First-principles data

[r²SCAN+rVV10] tetragonal MgZnSnSe₄ (I-4): phonon contribution to the Helmholtz free energy (T = 50 K) = 28 meV per atom, phonon contribution to the Helmholtz free energy (T = 100 K) = 23 meV per atom, phonon contribution to the Helmholtz free energy (T = 200 K) = 1 meV per atom, phonon contribution to the Helmholtz free energy (T = 298 K) = -32 meV per atom, phonon contribution to the Helmholtz free energy (T = 600 K) = -177 meV per atom, phonon contribution to the Helmholtz free energy (T = 1000 K) = -428 meV per atom
[DFT-r2SCAN] tetragonal CaLaAlO₄ (I4mm): single-crystal elastic constant C11 = 284 GPa, single-crystal elastic constant C12 = 99.0 GPa, single-crystal elastic constant C13 = 132 GPa, single-crystal elastic constant C33 = 230 GPa, single-crystal elastic constant C44 = 103 GPa, single-crystal elastic constant C66 = 120 GPa
[DFT-r2SCAN] monoclinic K₃NpO₄ (P2/c): phonon contribution to the Helmholtz free energy (T = 50 K) = 44 meV per atom, phonon contribution to the Helmholtz free energy (T = 100 K) = 41 meV per atom, phonon contribution to the Helmholtz free energy (T = 200 K) = 25 meV per atom, phonon contribution to the Helmholtz free energy (T = 298 K) = 0.0 meV per atom, phonon contribution to the Helmholtz free energy (T = 600 K) = -116 meV per atom, phonon contribution to the Helmholtz free energy (T = 1000 K) = -329 meV per atom
[DFT-r2SCAN] orthorhombic AgPdInO₄ (Imma), absolute temperature 300 K: size of cubic forces relative to harmonic forces in per cent for classical thermal motion = 16, percentage contribution of four-phonon processes to the scattering of heat-carrying phonons = 8, percentage contribution of tunneling to thermal conductivity = 7
[DFT-r2SCAN] orthorhombic MgTiN₂ (Pnma): phonon contribution to the Helmholtz free energy (T = 50 K) = 79 meV per atom, phonon contribution to the Helmholtz free energy (T = 100 K) = 79 meV per atom, phonon contribution to the Helmholtz free energy (T = 200 K) = 74 meV per atom, phonon contribution to the Helmholtz free energy (T = 298 K) = 63 meV per atom, phonon contribution to the Helmholtz free energy (T = 600 K) = -5 meV per atom, phonon contribution to the Helmholtz free energy (T = 1000 K) = -148 meV per atom
[DFT-r2SCAN] orthorhombic YWN₃ (Ama2): highest polar LO phonon frequency = 1000 cm⁻¹
[r²SCAN and HSE06] monoclinic CsVP₂S₇ (C2): single-crystal elastic constant C11 = 74.0 GPa, single-crystal elastic constant C12 = 12.4 GPa, single-crystal elastic constant C13 = 7.2 GPa, single-crystal elastic constant C22 = 44.8 GPa, single-crystal elastic constant C23 = 3.7 GPa, single-crystal elastic constant C33 = 16.4 GPa
[DFT-r2SCAN] orthorhombic MgCd₂S₃ (Cmc2₁): NN Mg–S separation = 2.44 Å, NN Cd–S separation = 2.54 Å